Simulation summary

Calculations on W5Mn3 [I4/mmm] with r²SCAN (remark: doubtful) yield a mean atomic volume of 15 A^3/atom.